First-principles data

Compound & System & Method & Remark & Result \\
\hline
ZrSiO$_4$ (amorphous) & reaction Zr-O + H2O → Zr-OH + H-O of one molecule with one Zr-O bond, at one 1.99 Å bond picked as typical, with the attacked Zr bonded to 8 O, and the leaving O to 1 Si and 1 Zr at an angle of 160° to the bond, in the product & r2SCAN+rVV10 & a learned potential made the glass; other bonds change too; the attacked bond doesn't fully break & Zr···O separation of the attacked centre and the leaving atom 2.34 Å; distance of the molecule's oxygen atom from the attacked zirconium atom 2.45 Å; distance d(O–H) between the molecule's O and the H being transferred 3.14 Å; distance between the leaving-group oxygen and the transferring hydrogen 1.05 Å \\
the gas-phase reaction Al(CH3CH(CH2)CH3)2Cl → Al(CH3CH(CH2)CH3)(CH3CHCH2)Cl + CH3 & - & r2SCAN+rVV10//PBE0-D3(BJ) & not checked against measurements & molar enthalpy of reaction at 298 K 285.6 kJ mol⁻¹ \\